Computed values

K2SiAs2 (Ibam), neutral vacant Si site (Va_Si), 30-atom supercell, elemental reference states
functional: DFT (LDA)
remark: doubtful: it includes the strain energy of another functional's geometry
defect formation energy: 2.93 eV

potassium bismuth sulfide (KBiS2) (P-3m1), neutral vacant Bi site (Va_Bi), 36-atom supercell, elemental reference states
functional: MACE-MPA-0+D3(BJ) (machine-learned potential)
defect formation energy: 3.88 eV

intermetallic WRuCu2Al6 (Amm2), neutral Ru-on-Al antisite (Ru_Al) (site 1 of 6), 30-atom supercell, elemental reference states
functional: DFT (PBEsol)
defect formation energy: 0.38 eV

YAgCuIn (F-43m), neutral Cu-on-Ag antisite, 32-atom cell, from the pure elements
functional: DFT (PBEsol)
defect formation energy: 0.08 eV

intermetallic Ca3Pd4Bi2 (C2/m), neutral vacant Pd site (Va_Pd) (9-fold site), 36-atom supercell, elemental reference states
functional: vdW-DF-cx
remark: doubtful: it includes the strain energy of another functional's geometry
defect formation energy: 0.90 eV

Nb3SiN (Cmcm), neutral interstitial B (B_i), 30-atom supercell, elemental reference states
functional: rMS-RPBEl
remark: doubtful: it includes the strain energy of another functional's geometry
defect formation energy: 2.05 eV

yttrium lutetium oxide YLuO3 (R3c), neutral Y-on-Lu antisite (Y_Lu), 30-atom supercell, elemental reference states
functional: hybrid DFT (HSE06)
defect formation energy: -0.07 eV

YRhAl5 (P4/mmm), neutral Al vacancy (12-fold site), 56-atom cell, from the pure elements
functional: DFT (PBEsol)
remark: doubtful
defect formation energy: 2.19 eV

niobium gallium carbide (Nb2GaC) (R-3m), neutral vacant Nb site (Va_Nb), 28-atom supercell, elemental reference states
functional: rMS-RPBEl
remark: doubtful: it includes the strain energy of another functional's geometry
defect formation energy: 2.91 eV

ZrAuGa2 (P4/mmm), neutral Zr-on-Au antisite, 32-atom cell, from the pure elements
functional: DFT (r2SCAN)
defect formation energy: 0.39 eV

indium gallium aluminum phosphide InGaAl2P4 (P2221), neutral vacant P site (Va_P) (next to 2 Al, 1 Ga and 1 In), 32-atom supercell, elemental reference states
functional: DFT (PBEsol)
defect formation energy: 3.21 eV

lithium magnesium iron oxide LiMgFeO3 (C2), neutral vacant Mg site (Va_Mg), 36-atom supercell, elemental reference states
functional: DFT (r2SCAN)
remark: doubtful
defect formation energy: 6.02 eV

intermetallic La5Ga2Sn (I4/mcm), neutral vacant La site (Va_La) (14-fold site), 32-atom supercell, elemental reference states
functional: SevenNet-0 (machine-learned potential)
defect formation energy: 1.03 eV

Ca5Y3S8 (R-3m), neutral N interstitial, 32-atom cell, from the pure elements
functional: r²SCAN+SOC
remark: doubtful
defect formation energy: 0.55 eV

Ta4SnC2As (P-6m2), neutral Sn-on-As antisite (Sn_As), 32-atom supercell, elemental reference states
functional: DFT (r2SCAN)
defect formation energy: 2.14 eV

Cd2Zn2Se3Te (Pm), neutral Cd-on-Te antisite (Cd_Te) (next to 1 Cd and 3 Zn), 32-atom supercell, elemental reference states
functional: r²SCAN+D4
remark: doubtful: it includes the strain energy of another functional's geometry
defect formation energy: 3.35 eV